Task: estimate the B3LYP-D4/C-PCM with no outer waters result for aqueous [CoI2(H2O)4] (octahedral, quartet).
Answer: minimum cobalt-to-iodine bond distance 2.796 Å, longest Co–I bond distance 2.859 Å, shortest Co–O(water) distance 2.127 Å and d_max(Co–OH2) 2.146 Å

Task: estimate the r2SCAN on HSE06 geometries result for Mg on Si's site next to Si on C's site in 4H-SiC (P63mc) (4H polytype, charge +1, spin 1/2, on the hexagonal site of Si and the quasi-cubic site of C, about Cs symmetry, nucleus: C with 3 Si at 1.87 to 1.99 Å and 1 Mg at 2.14 Å, 2.33 Å from the atom with the most spin, mean of 2 alike) (remark: this charge is never the stable one; in a test radical the isotropic part was over 25% off the all-electron value).
Answer: isotropic ¹³C hyperfine coupling constant 42.5 MHz and anisotropic ¹³C HFC A_aniso (A∥ = A_iso + 2A_aniso) 7.12 MHz

Q: What does r2SCAN give for the S_O–Sn_Si complex in alpha-quartz SiO2 (net spin 0 μB at charge +2 and 1 μB at charge +1, in a metastable form at charge +2) (remark: it has rearranged away from the named sites; one charge is never the lowest (negative U); one charge would lose its carrier to a band)?
A: The total mass-weighted distortion ΔQ (+2/+1) is 14.45 amu^½ Å and the maximum atomic displacement between charge states +2 and +1 is 1.03 Å.

Task: estimate the HSE06 result for a Si atom (bonded to 1 N at 1.82 Å and 2 Si at 2.36 to 2.45 Å; 3.2 Å from the defect's centre; 1.0 Å into the Si from the interface) at an N vacancy with added H (charge 0; 0.3 Å into the amorphous Si3N4 from the interface) in a stack of Si3N4 film on the Si(001) substrate (remark: one small model of the interface; atoms move off their sites).
Answer: IAO-derived net atomic charge q(Si) in the ground state 0.37 e

Task: estimate the r2SCAN-D4/SMD//B3LYP-D4 result for the breaking of the Zr-O bond in a cluster model of ZrO2, Zr(OH)2F-OZr(OH)3, by HF with H3O⁺ participation in the aqueous phase (3 further explicit waters, etchant at 1 mol/L, its parts already together, a path on which the metal first binds the new group) (remark: this method missed its lab check; includes the metal's uptake of water; the metal may hold too few waters; forms with a further bridge, which can be much lower, were left out).
Answer: relative Gibbs energy of the pre-reactive complex (25 °C, separated reactants as zero) -125.2 kJ/mol, G_rel of the 2nd TS (2 H transfers, T = 25 °C, zero at isolated reactants) -129.1 kJ/mol and ΔG‡ for Zr-O bond cleavage via TS3 measured from the separated reactants at 25 °C -115.8 kJ/mol

Task: estimate the r2SCAN+rVV10 result for monoclinic (P21/c) HfO2 with La on 6.25% of the cation sites and P on 6.25% of the cation sites (stress-free, one quasi-random Hf28La2P2O64 cell).
Answer: monoclinic β angle 99.2 degrees and cell volume per cation 35.28 Å3

Task: estimate the ωB97M-V/SMD//B3LYP-D4 result for the breaking of the Al-N bond in a cluster model of AlN, Al(OH)2(H2O)-NHAl(OH)2(H2O), by HF with H3O⁺ participation in the aqueous phase (3 further explicit waters, etchant at 1 mol/L, its parts already together, a path on which the metal first binds the new group) (remark: this method missed its lab check; includes the metal's uptake of water; the metal may hold too few waters; forms with a further bridge, which can be much lower, were left out).
Answer: electronic energy of the first transition state (Al-F bond formation) relative to the separated reactants -140.6 kJ/mol and ΔE_elec of the product complex vs. separated reactants -249.2 kJ/mol

Q: What does r2SCAN+rVV10 give for a free-standing (010) slab of antipolar orthorhombic (Pbca) HfO2 with 6 cation layers (indexed on a 10.0 × 5.2 × 5.0 Å cell, with 2 HF taken up on each face per 50 Å² cell) (remark: not checked against measurements)?
A: The E_surf (mean of both faces, relative to the crystal and free HF at 0 K) is 0.32 J m⁻², the total energy referenced to the bulk monoclinic (P21/c) crystal and isolated HF molecules at T = 0 K is 108.7 meV per cation and the energy of the parent bulk crystal relative to the bulk monoclinic (P21/c) phase is 24.0 meV per cation.

Task: estimate the r2SCAN result for an O atom (bonded to 4 In; 3.68 Å from the defect) at interstitial H (charge -1; as a hydroxyl; nearest metals In at 2.4 Å, Zn at 2.5 Å, In at 2.7 Å, In at 2.9 Å and In at 2.9 Å) in non-crystalline In-Zn oxide of metal composition In:Zn = 5:1 (remark: such values missed their lab check; a learned potential made the glass; it may ionize in a larger cell; metals trap two of the electrons, and in HSE06 such forms are almost never as stable as charge +1).
Answer: ¹⁷O C_Q 1.79 MHz and electric-field-gradient (EFG) asymmetry η 0.17

Task: estimate the r2SCAN result for the Mn_Mo defect in MoSi2 (I4/mmm) (remark: not checked against measurements; may not be converged with the cell's size).
Answer: dissolution energy of Mn with elemental bulk Mn and Mo as reference states 1.33 eV

Task: estimate the rev-vdW-DF2 result for an ordered monolayer of the alcohol C12H26O (R-OH → RO* + ½ H2, R = dodecyl) on adsorbate-free Pt(111) surface (5 molecules per nm², 1 per cell) (remark: not checked against measurements).
Answer: grafting energy per molecule from the vapour onto the ungrafted surface (favourable when negative) -0.54 eV, area-normalised energy of reaction between the uncoated substrate and the vapour (negative when exothermic) -2.7 eV/nm² and work function of the unfunctionalized surface 5.98 eV

Task: estimate the DD-r2SCAN result for the In_Ga–Ga_i complex in wurtzite GaN (in its lowest form at each charge) (remark: not checked against measurements).
Answer: (+3/+1) level relative to the valence band maximum 2.32 eV, dε(+3/+1)/dP, referenced to the VBM 15 meV/GPa and pressure coefficient of EC − ε(+3/+1) 23 meV/GPa

Q: What does HSE06 give for an O vacancy with added N near the interface of amorphous Al2O3 on amorphous In3GaZn2O8 (2.6 Å into the amorphous In3GaZn2O8 from interface 1) (remark: one site in one model; a metastable level; the glass itself may hold the carrier; the defect moves or rebonds away from this site; includes a wider rearrangement of the stack; this method missed its lab check)?
A: The (+4/+3) charge transition level above the a-In3GaZn2O8 VBM is 2.14 eV.

Q: What does r2SCAN ΔSCF give for a Ga atom (neighbours O at 1.82, 1.85, 1.85 and 1.91 Å; nearest metal Ga at 2.87 Å; 2.93 Å from the defect) at an O vacancy (charge +2; the missing O was bonded to 2 Ga; nearest metals Ga at 2.5 Å, Ga at 2.9 Å, Ga at 3.2 Å, Ga at 3.4 Å and Ga at 3.6 Å) in amorphous Ga2O3 (remark: not checked against measurements; a learned potential made the glass; includes a lasting rearrangement of the glass; without the cell's charged background, about 0.2 eV higher per unit of positive charge)?
A: The ΔBE(Ga 2p) relative to the Ga mean in the defect-free film is 0.72 eV.

Q: What does r2SCAN give for the Hf_Al–H_i complex in wurtzite AlN (P6_3mc) (in its lowest form at each charge) (remark: not checked against measurements)?
A: The lowest of the three principal elastic dipole components, charge -1, Fermi level pinned to the VBM (positive = lattice dilation) is 13.4 eV, the intermediate principal value of the force dipole tensor (elastic dipole, positive for dilation of the crystal) in the -1 charge state, EF at the valence band top is 18.7 eV and the largest principal elastic dipole component, q = -1, Fermi level referenced to and set at the VBM (positive sign for lattice dilation) is 20.3 eV.

Q: What does r2SCAN molecular dynamics give for one impact of a neutral 25 eV H atom on Si(100)-(2×1), with one H on each dimer atom (incident along the normal, on a line that passes 1.92 Å from Si 1.2 Å below the top and 0.14 Å from Si 2.5 Å below the top, slab at 0 K, depths below the host's highest atom, negative above it) (remark: the pseudopotentials make the closest collision's repulsion too low; one trajectory, not a mean)?
A: The depth of the projectile at t = 5.6 fs is 1.41 Å, the depth of the projectile at t = 6.4 fs is 1.79 Å, the depth of the projectile at t = 9.3 fs is 0.56 Å, the depth of the projectile at t = 12.2 fs is -1.03 Å, the depth of the projectile at t = 15.2 fs is -2.77 Å and the depth of the projectile at t = 18.3 fs is -4.59 Å.

Q: What does r2SCAN+rVV10 give for polar orthorhombic (Pca21) HfO2 with Sc on 12.5% of the cation sites and compensating vacancies on 3.12% of the O sites ((111) film at 0% biaxial strain, one quasi-random Hf28Sc4O62 cell, uniform polarization reversal with the polar and spacer layers swapping roles) (remark: the band's highest image may be no saddle)?
A: The transition-state volume per cation is 33.49 Å3 and the theoretical electronic band gap (at the transition state) is 4.34 eV.

Q: What does r2SCAN give for the Pd_i defect in Ta2C (P-3m1)?
A: The Bader charge on Pd is -1.56 e, the magnetic moment on the Pd atom is 0 Bohr magnetons, the trace of the relaxation volume tensor is 19.8 Å3 and the shortest palladium-tantalum distance is 2.31 Å.

Task: estimate the DD-PBE0 on HSE06 geometries result for the Si_Al–V_O complex in theta-Al2O3 (charge 0, spin 1/2, on the Al site with 4 O at a mean 1.77 Å and the O site with 3 Al at a mean 1.79 Å, about C1 symmetry, nucleus: O with 3 Al at 1.76 to 1.86 Å, 3.36 Å from the atom with the most spin).
Answer: ¹⁷O hyperfine coupling (Axx + Ayy + Azz)/3 -33.5 MHz, ¹⁷O dipolar hyperfine coupling T (A∥ = a_iso + 2T) -2.70 MHz, ¹⁷O CQ 4.22 MHz and net spin within the atom's Voronoi cell 0.023 electrons

Q: What does rev-vdW-DF2 give for H2O2 on unpassivated, bare Al(111) (coverage 0.91 per nm², reacted: split into OH2 (on Al) and O (on Al), 1 O-O and 1 O-H bonds opened and 1 O-H bond formed)?
A: The minimum O-Al distance between adsorbate O and surface Al is 1.86 Å.

Task: estimate the r2SCAN result for GaN (P63mc) with Ti on 6.25% of the Ga sites (2.7×10²¹ cm⁻³) (periodic array of neutral dopants, at the undoped r2SCAN lattice, site symmetry m) (remark: not checked against measurements; another form is close in energy, and other methods may prefer it).
Answer: average relative change in lattice parameter for an unconstrained cell 0.352 %, c-axis strain εc for an unconstrained cell 0.212 %, strain normal to the c axis if the cell were allowed to relax 0.422 %, doping-induced linear strain coefficient β (ε = βN) 1.28 Å3 and theoretical Eg(strained) − Eg(unstrained) for the dopant-induced lattice strain alone -0.064 eV

Task: estimate the transition-state theory with Eckart tunneling on CCSD(T)//ωB97X-D3(BJ) result for the gas-phase ligand exchange PtH2(CH3)Cp + BH3 → PtH3Cp + BH2CH3 (remark: not checked against measurements; a lower saddle may exist; part of the path wasn't followed, so the barrier may be higher; its basis overbinds saddles with such heavy atoms, so the barrier is probably too low).
Answer: log10 of the bimolecular rate constant in cm³/(molecule·s) at 100 °C (high-pressure limit) -23.4, log10 of the bimolecular rate constant in cm³/(molecule·s) at 200 °C (high-pressure limit) -21.2, log10 of the bimolecular rate constant in cm³/(molecule·s) at 300 °C (high-pressure limit) -19.8 and log10 of the bimolecular rate constant in cm³/(molecule·s) at 400 °C (high-pressure limit) -18.7

Q: What does G0W0@ωB97X-D3(BJ)//ωB97X-D3(BJ) give for gaseous Rh(PF3) (name: (trifluorophosphine)rhodium) (remark: not checked against measurements)?
A: The IE of occupied level 1, numbered from the top with degenerate levels merged is 7.8 eV, the IE of occupied level 2, numbered from the top with degenerate levels merged is 8.4 eV, the IE of occupied level 3, numbered from the top with degenerate levels merged is 9.0 eV, the IE of occupied level 4, numbered from the top with degenerate levels merged is 9.3 eV, the IE of occupied level 5, numbered from the top with degenerate levels merged is 9.8 eV and the IE of occupied level 6, numbered from the top with degenerate levels merged is 10.1 eV.

Q: What does HSE06 on r2SCAN geometries give for an O atom (bonded to 3 Ga; 2.45 Å from the defect) at an O vacancy holding one H (charge +1; as H on metal; the missing O was bonded to 3 Ga; nearest metals Ga at 1.6 Å, Ga at 2.0 Å, Ga at 3.0 Å, Ga at 3.1 Å and Zn at 3.3 Å) in non-crystalline Ga-Zn oxide of metal composition Ga:Zn = 5:1 (remark: such values missed their lab check; a learned potential made the glass; includes a lasting rearrangement of the glass)?
A: The ¹⁷O C_Q is 5.66 MHz.